Relaxed structures from a DFT study of Al on Ga's site at the As core of the 30° Shockley partial in GaAs (F-43m)

They can include metastable forms and reference structures, such as a clean host or a free molecule. Learned potentials proposed many of the starting structures, and made any amorphous part.

The defect in the dipole's cell (AlAs288Ga287, charge -2), relaxed in r2SCAN:
576
Lattice="21.4436 -19.6645 0.9696 20.3312 19.6645 -0.8532 0 0 16.0337" pbc="T T T"
As 12.494 9.403 -0.371
Ga 28.729 10.258 -0.276
As 17.188 6.126 -0.194
As 24.153 6.129 -0.155
Ga 19.508 6.94 -0.157
Ga 26.458 6.952 -0.204
As 19.49 9.395 -0.167
As 26.433 9.404 -0.204
Ga 14.827 10.212 -0.241
Ga 21.808 10.215 -0.157
As 14.856 12.674 -0.21
Ga 24.215 3.676 -0.104
As 21.819 12.67 -0.118
Ga 17.189 13.486 -0.134
Ga 24.134 13.498 -0.139
As 24.175 15.95 -0.062
As 17.254 15.942 -0.046
Ga 19.587 16.776 -0.018
As 12.86 -0.429 0.085
Ga 15.129 0.384 0.061
Ga 26.86 -2.856 0.229
Ga 12.94 -2.873 0.287
As 31.643 -3.584 0.389
Ga 10.713 -6.169 0.525
Ga 31.624 -6.067 0.487
As 8.399 -6.973 0.616
As 10.678 -3.749 0.555
Ga 6.154 -2.866 0.739
Ga 34 -2.807 0.858
As 6.281 -0.406 0.869
Ga 4.014 0.417 0.979
As 41.216 -0.425 1.096
Ga 38.932 0.411 1.158
As 4.231 2.878 1.205
As 34.16 -0.364 1.279
Ga 6.589 3.683 1.265
As 6.639 6.146 1.359
Ga 34.488 3.75 1.505
As 34.527 6.191 1.536
Ga 8.986 6.925 1.534
As 11.36 2.752 1.631
Ga 11.328 10.251 1.606
As 32.188 2.998 1.673
As 13.669 6.093 1.706
Ga 29.908 7.007 1.673
As 29.893 9.443 1.699
Ga 13.686 3.616 1.773
Ga 27.676 3.684 1.847
As 27.621 6.14 1.79
Ga 15.995 6.924 1.793
Ga 22.989 6.941 1.849
As 15.993 9.388 1.776
As 22.964 9.394 1.843
Ga 18.319 10.206 1.833
Ga 25.274 10.216 1.81
As 25.275 12.665 1.849
As 30.041 -0.406 1.949
As 18.428 2.853 1.894
As 25.38 2.858 1.904
Ga 20.736 3.67 1.909
As 20.678 6.124 1.854
As 18.34 12.665 1.873
Ga 20.662 13.488 1.894
As 23.219 -0.419 2.036
Al 11.454 0.279 1.993
Ga 18.58 0.402 2.042
Ga 25.517 0.405 2.001
As 20.714 15.944 1.979
Ga 23.035 16.781 1.963
As 16.3 -0.424 2.078
As 18.729 -16.789 2.208
Ga 21.045 -15.961 2.175
As 21.109 -13.504 2.249
As 21.043 -3.686 2.18
Ga 16.397 -2.874 2.203
Ga 23.353 -2.87 2.182
Ga 16.499 -12.667 2.311
Ga 23.431 -12.686 2.256
As 16.504 -10.219 2.333
As 23.452 -10.228 2.284
Ga 18.812 -9.404 2.287
Ga 25.777 -9.415 2.325
As 18.791 -6.953 2.268
As 25.769 -6.956 2.299
Ga 14.158 -6.146 2.346
Ga 21.101 -6.138 2.25
As 14.107 -3.702 2.288
As 28.052 -3.677 2.277
Ga 30.372 -2.819 2.314
Ga 28.094 -6.134 2.369
Ga 32.168 0.658 2.374
As 30.449 -10.259 2.47
Ga 11.881 -9.432 2.461
As 11.87 -6.999 2.494
As 32.793 -6.934 2.528
Ga 7.248 -6.167 2.64
Ga 9.551 -2.863 2.605
As 7.265 -3.732 2.71
Ga 35.135 -6.151 2.752
As 35.19 -3.692 2.84
Ga 37.547 -2.891 2.936
Ga 7.478 0.376 2.899
As 2.837 -0.418 2.963
Ga 0.555 0.417 3.022
As 37.786 -0.437 3.146
Ga 35.505 0.367 3.244
As 9.622 -0.556 3.334
As 7.744 2.832 3.274
As 35.614 2.856 3.46
Ga 10.13 3.561 3.565
As 10.153 6.058 3.571
Ga 33.38 6.994 3.561
As 12.491 9.396 3.637
Ga 31.082 3.852 3.688
As 31.05 6.266 3.681
Ga 12.48 6.914 3.68
Ga 28.736 10.228 3.727
As 14.92 2.822 3.817
As 28.839 2.864 3.838
As 17.183 6.117 3.812
Ga 19.503 6.934 3.85
Ga 26.462 6.951 3.8
As 19.486 9.39 3.84
As 26.432 9.399 3.802
Ga 14.821 10.213 3.767
As 14.845 12.678 3.8
As 21.914 2.853 3.923
Ga 17.231 3.66 3.874
Ga 24.214 3.672 3.902
As 24.157 6.125 3.851
Ga 21.804 10.21 3.85
As 21.814 12.665 3.888
Ga 17.178 13.486 3.879
Ga 24.128 13.491 3.866
As 24.167 15.944 3.945
As 19.769 -0.419 4.048
As 26.627 -0.42 4.049
Ga 22.058 0.401 4.031
Ga 28.912 0.384 3.973
As 17.233 15.943 3.974
Ga 19.564 16.776 3.996
As 12.818 -0.452 4.067
Ga 15.1 0.367 4.064
As 22.182 -16.784 4.172
Ga 17.577 -15.964 4.23
Ga 24.516 -15.957 4.181
As 17.579 -3.693 4.206
As 24.531 -3.691 4.211
Ga 19.876 -2.87 4.174
Ga 26.848 -2.864 4.245
As 17.64 -13.506 4.298
As 24.585 -13.499 4.263
Ga 19.952 -12.685 4.261
Ga 26.921 -12.688 4.323
As 19.967 -10.228 4.288
As 26.951 -10.223 4.344
Ga 15.35 -9.41 4.35
Ga 22.284 -9.412 4.284
As 15.331 -6.965 4.335
As 22.267 -6.957 4.264
Ga 17.632 -6.142 4.275
Ga 24.587 -6.144 4.287
Ga 12.952 -2.887 4.305
As 13.05 -10.239 4.438
Ga 29.286 -9.409 4.448
As 29.298 -6.933 4.4
As 31.658 -3.582 4.394
Ga 10.719 -6.212 4.527
Ga 31.629 -6.067 4.493
As 8.4 -6.999 4.617
As 10.691 -3.79 4.551
Ga 6.147 -2.878 4.738
Ga 34.039 -2.845 4.851
As 6.243 -0.413 4.879
Ga 32.253 0.653 4.857
Ga 3.982 0.423 4.99
As 41.154 -0.423 5.125
Ga 38.867 0.412 5.2
As 4.222 2.88 5.213
As 34.375 -0.43 5.275
Ga 6.582 3.681 5.264
As 6.636 6.143 5.368
Ga 34.509 3.754 5.485
As 34.535 6.192 5.545
Ga 8.984 6.918 5.537
As 32.225 2.977 5.637
Ga 11.326 10.249 5.612
As 11.369 2.757 5.656
As 13.669 6.094 5.713
Ga 29.902 7.007 5.714
As 29.893 9.439 5.721
Ga 13.702 3.62 5.78
Ga 27.668 3.686 5.826
As 27.616 6.14 5.799
Ga 15.997 6.923 5.799
As 15.992 9.386 5.782
As 22.96 9.388 5.85
Ga 18.319 10.202 5.84
Ga 25.27 10.202 5.817
As 30.24 -0.349 5.943
As 18.434 2.852 5.897
As 25.373 2.857 5.913
Ga 20.741 3.669 5.915
As 20.678 6.122 5.86
Ga 22.99 6.936 5.854
As 25.262 12.649 5.855
As 18.339 12.659 5.878
Ga 20.659 13.483 5.9
Ga 18.607 0.402 6.035
Ga 25.483 0.403 6.039
As 20.706 15.939 5.981
Ga 23.022 16.777 5.964
As 16.332 -0.43 6.054
As 23.196 -0.422 6.064
Ga 11.615 0.316 6.083
As 18.712 -16.788 6.222
Ga 21.03 -15.958 6.187
As 21.042 -3.688 6.195
Ga 16.42 -2.88 6.207
Ga 23.35 -2.873 6.195
As 21.102 -13.501 6.26
Ga 16.505 -12.667 6.318
Ga 23.424 -12.679 6.267
As 16.506 -10.219 6.346
As 23.451 -10.221 6.293
Ga 18.814 -9.405 6.299
Ga 25.778 -9.407 6.337
As 18.792 -6.955 6.283
As 25.775 -6.946 6.308
Ga 21.101 -6.14 6.263
As 14.137 -3.724 6.283
As 28.074 -3.657 6.281
Ga 30.4 -2.782 6.313
Ga 14.174 -6.168 6.351
Ga 28.104 -6.12 6.376
As 30.448 -10.264 6.477
Ga 11.892 -9.471 6.464
As 11.894 -7.048 6.479
As 32.789 -6.936 6.538
Ga 7.236 -6.203 6.638
Ga 9.55 -3.036 6.601
As 7.233 -3.768 6.714
Ga 35.129 -6.15 6.771
As 35.173 -3.69 6.876
Ga 7.329 0.406 6.927
Ga 37.525 -2.879 6.958
As 2.806 -0.42 6.96
Ga 0.539 0.421 7.018
As 9.516 -0.632 7.162
As 37.702 -0.418 7.201
Ga 35.409 0.445 7.334
As 7.75 2.833 7.279
As 35.596 2.903 7.484
Ga 10.15 3.571 7.589
As 10.152 6.063 7.579
Ga 33.378 6.983 7.578
As 12.491 9.398 7.643
Ga 31.083 3.731 7.676
As 31.07 6.181 7.682
Ga 12.483 6.918 7.687
Ga 28.728 10.233 7.736
As 14.94 2.838 7.823
As 28.811 2.887 7.838
As 17.19 6.125 7.82
Ga 26.457 6.942 7.812
As 19.487 9.392 7.849
As 26.429 9.392 7.811
Ga 14.825 10.208 7.774
As 14.852 12.671 7.806
Ga 28.998 0.443 7.909
As 21.912 2.852 7.934
Ga 17.249 3.67 7.879
Ga 24.215 3.673 7.913
As 24.151 6.125 7.861
Ga 19.509 6.938 7.857
Ga 21.804 10.208 7.859
As 21.808 12.662 7.897
Ga 17.184 13.483 7.884
Ga 24.122 13.482 7.872
As 24.144 15.934 7.947
As 26.698 -0.408 8.028
Ga 15.193 0.393 8.04
As 17.245 15.939 7.972
Ga 19.575 16.774 8.004
As 12.944 -0.464 8.06
As 19.744 -0.419 8.072
Ga 22.035 0.4 8.054
As 22.179 -16.782 8.179
Ga 17.576 -15.958 8.248
Ga 24.511 -15.951 8.188
As 17.574 -3.692 8.224
As 24.54 -3.683 8.219
Ga 19.872 -2.87 8.188
Ga 26.859 -2.856 8.246
As 17.638 -13.501 8.312
As 24.582 -13.495 8.271
Ga 19.95 -12.682 8.274
Ga 26.92 -12.692 8.334
As 19.969 -10.226 8.3
Ga 22.286 -9.409 8.296
As 22.273 -6.953 8.274
Ga 17.627 -6.143 8.289
Ga 24.592 -6.138 8.296
Ga 12.99 -2.915 8.288
As 26.949 -10.226 8.353
Ga 15.344 -9.416 8.364
As 15.326 -6.969 8.355
As 29.294 -6.935 8.409
As 31.642 -3.584 8.406
As 13.04 -10.241 8.466
Ga 29.285 -9.412 8.454
Ga 10.74 -6.299 8.502
Ga 31.623 -6.067 8.503
As 10.759 -3.895 8.502
As 8.398 -7.002 8.62
Ga 6.116 -2.899 8.741
Ga 33.999 -2.807 8.876
As 6.144 -0.428 8.886
Ga 3.905 0.436 8.993
As 41.191 -0.426 9.135
Ga 38.913 0.412 9.187
As 4.219 2.883 9.22
As 34.163 -0.364 9.298
Ga 6.592 3.671 9.281
As 6.637 6.137 9.378
Ga 34.488 3.749 9.53
Ga 8.985 6.922 9.549
As 34.527 6.189 9.567
Ga 11.327 10.25 9.621
As 9.571 -0.625 9.732
As 11.422 2.799 9.663
As 32.188 2.998 9.693
As 13.686 6.123 9.72
Ga 29.908 7.005 9.692
As 29.893 9.442 9.719
Ga 13.737 3.66 9.787
As 27.621 6.14 9.808
Ga 16.012 6.939 9.809
As 16 9.398 9.793
Ga 25.275 10.211 9.824
As 18.431 2.855 9.91
As 25.38 2.859 9.922
Ga 20.74 3.67 9.925
Ga 27.677 3.684 9.865
As 20.679 6.124 9.871
Ga 22.99 6.94 9.866
As 22.964 9.393 9.859
Ga 18.325 10.211 9.851
As 18.342 12.668 9.89
As 25.271 12.66 9.858
Ga 20.664 13.488 9.913
As 30.043 -0.405 9.967
Ga 11.766 0.373 10.007
Ga 25.518 0.406 10.022
As 20.713 15.943 9.996
Ga 23.033 16.776 9.981
As 16.29 -0.42 10.097
As 23.22 -0.418 10.061
Ga 18.578 0.404 10.064
As 18.722 -16.789 10.229
Ga 21.035 -15.957 10.197
As 21.046 -3.686 10.204
Ga 16.41 -2.872 10.223
Ga 23.355 -2.869 10.203
As 21.104 -13.502 10.269
Ga 16.5 -12.668 10.333
Ga 23.426 -12.682 10.279
As 23.45 -10.225 10.304
Ga 18.813 -9.406 10.309
Ga 25.775 -9.411 10.345
As 18.793 -6.954 10.293
As 25.768 -6.954 10.317
Ga 21.103 -6.138 10.272
As 14.122 -3.708 10.309
As 28.052 -3.677 10.294
Ga 30.372 -2.819 10.332
As 16.505 -10.22 10.359
Ga 14.161 -6.156 10.364
Ga 28.094 -6.134 10.386
Ga 9.571 -2.995 10.432
Ga 32.169 0.658 10.393
As 30.448 -10.261 10.485
Ga 11.881 -9.436 10.493
As 11.869 -7 10.527
As 32.792 -6.936 10.544
Ga 7.246 -6.187 10.642
As 7.26 -3.748 10.696
Ga 35.134 -6.152 10.769
Ga 7.505 0.396 10.773
As 35.189 -3.693 10.859
Ga 37.546 -2.892 10.958
As 2.823 -0.423 10.999
Ga 0.544 0.418 11.056
As 37.782 -0.439 11.176
Ga 35.503 0.364 11.27
As 7.803 2.821 11.274
As 35.615 2.853 11.482
Ga 10.183 3.585 11.603
As 10.162 6.075 11.585
Ga 33.376 7.008 11.589
Ga 31.082 3.855 11.708
As 31.049 6.27 11.702
Ga 12.491 6.927 11.7
As 12.495 9.405 11.654
Ga 28.74 10.244 11.744
As 14.928 2.853 11.839
As 17.19 6.126 11.831
Ga 26.464 6.959 11.818
As 26.436 9.409 11.819
Ga 14.826 10.219 11.785
As 14.849 12.683 11.818
As 21.913 2.856 11.942
As 28.84 2.867 11.857
Ga 17.246 3.669 11.894
Ga 24.214 3.675 11.92
As 24.158 6.13 11.869
Ga 19.509 6.94 11.868
As 19.493 9.396 11.857
Ga 21.81 10.215 11.868
As 21.824 12.671 11.904
Ga 17.183 13.488 11.898
Ga 24.141 13.496 11.882
Ga 28.913 0.385 11.992
As 17.24 15.944 11.993
As 24.191 15.951 11.952
Ga 19.573 16.775 12.018
As 12.78 -0.434 12.107
As 19.755 -0.416 12.073
As 26.63 -0.419 12.067
Ga 15.077 0.404 12.067
Ga 22.05 0.404 12.052
As 22.183 -16.783 12.19
Ga 24.518 -15.958 12.203
As 17.571 -3.687 12.233
As 24.533 -3.69 12.231
Ga 19.871 -2.867 12.196
Ga 17.576 -15.965 12.252
As 17.641 -13.506 12.319
As 24.586 -13.499 12.282
Ga 19.952 -12.685 12.283
Ga 26.922 -12.69 12.342
As 19.969 -10.228 12.309
Ga 22.285 -9.411 12.305
As 22.269 -6.956 12.284
Ga 17.627 -6.137 12.296
Ga 24.588 -6.143 12.306
Ga 12.937 -2.882 12.295
Ga 26.849 -2.864 12.263
As 26.952 -10.225 12.36
Ga 15.347 -9.402 12.372
As 15.323 -6.957 12.363
As 29.298 -6.933 12.415
As 31.658 -3.583 12.411
As 13.043 -10.22 12.477
Ga 29.287 -9.409 12.464
Ga 10.685 -6.118 12.516
Ga 31.629 -6.068 12.51
As 10.639 -3.656 12.524
As 8.394 -6.977 12.633
Ga 6.182 -2.885 12.751
As 6.401 -0.427 12.836
Ga 34.038 -2.846 12.87
Ga 32.252 0.653 12.876
Ga 4.093 0.411 12.957
As 41.164 -0.425 13.159
Ga 38.874 0.412 13.227
As 4.252 2.872 13.218
As 34.37 -0.433 13.296
Ga 6.61 3.665 13.282
As 6.648 6.135 13.373
Ga 34.508 3.755 13.503
As 34.536 6.194 13.564
Ga 8.99 6.927 13.556
Ga 11.328 10.252 13.631
As 11.394 2.799 13.682
As 32.225 2.978 13.655
As 13.681 6.117 13.734
Ga 29.904 7.023 13.732
As 29.89 9.46 13.742
Ga 13.715 3.65 13.807
Ga 27.669 3.693 13.843
As 27.618 6.149 13.817
Ga 16.006 6.937 13.819
As 16 9.397 13.799
Ga 25.278 10.219 13.836
As 18.429 2.856 13.921
As 25.374 2.861 13.931
Ga 20.739 3.671 13.935
As 20.68 6.125 13.879
Ga 22.992 6.943 13.873
As 22.967 9.396 13.868
Ga 18.326 10.211 13.858
As 18.35 12.667 13.895
As 25.278 12.669 13.875
Ga 20.672 13.491 13.918
As 30.24 -0.349 13.961
As 20.733 15.946 13.997
Ga 23.058 16.785 13.982
As 16.273 -0.416 14.08
As 23.196 -0.42 14.08
Ga 11.561 0.355 14.09
Ga 18.567 0.404 14.052
Ga 25.483 0.406 14.055
As 18.717 -16.789 14.24
Ga 21.037 -15.96 14.207
As 21.04 -3.686 14.213
Ga 16.388 -2.867 14.222
Ga 23.349 -2.871 14.213
As 21.105 -13.503 14.278
Ga 16.505 -12.663 14.336
Ga 23.428 -12.682 14.288
As 23.454 -10.224 14.311
Ga 18.814 -9.403 14.317
As 18.79 -6.953 14.3
As 25.777 -6.947 14.324
Ga 21.099 -6.138 14.28
As 14.096 -3.693 14.306
As 28.076 -3.658 14.299
Ga 30.401 -2.783 14.33
As 16.506 -10.216 14.365
Ga 25.78 -9.407 14.353
Ga 14.15 -6.138 14.366
Ga 28.106 -6.121 14.393
As 30.451 -10.258 14.492
Ga 11.869 -9.394 14.483
As 11.845 -6.947 14.502
As 32.79 -6.933 14.555
Ga 9.548 -2.842 14.627
Ga 7.251 -6.163 14.665
As 7.269 -3.727 14.738
Ga 35.131 -6.149 14.789
As 35.176 -3.689 14.893
Ga 7.507 0.396 14.916
Ga 37.528 -2.88 14.975
As 2.903 -0.415 14.956
Ga 0.61 0.415 15.024
As 37.702 -0.419 15.22
As 9.667 -0.523 15.264
As 7.76 2.846 15.301
Ga 35.409 0.444 15.351
As 35.599 2.902 15.498
Ga 10.141 3.591 15.61
As 10.154 6.079 15.595
Ga 33.372 6.999 15.584
Ga 31.083 3.736 15.692
As 31.069 6.187 15.696
Ga 12.483 6.924 15.71
As 14.928 2.836 15.848
Ga 28.997 0.444 15.925
As 28.811 2.889 15.854
Ga 17.236 3.669 15.904
As 26.699 -0.407 16.042
As 21.912 2.854 15.952
As 19.733 -0.417 16.077
Ga 22.027 0.401 16.064
As 22.198 -16.786 16.191
Ga 24.533 -15.965 16.203
As 17.559 -3.686 16.233
As 24.541 -3.683 16.234
Ga 19.86 -2.868 16.201
Ga 17.579 -15.959 16.264
As 17.64 -13.501 16.327
As 24.593 -13.505 16.284
Ga 19.953 -12.683 16.291
Ga 26.929 -12.696 16.343
As 19.971 -10.227 16.315
Ga 22.288 -9.409 16.312
As 22.274 -6.954 16.289
Ga 17.618 -6.137 16.3
Ga 24.593 -6.139 16.312
As 26.953 -10.229 16.366
Ga 15.339 -9.404 16.376
As 15.313 -6.956 16.363
As 29.295 -6.935 16.426
As 13.032 -10.219 16.464
Ga 29.286 -9.411 16.472
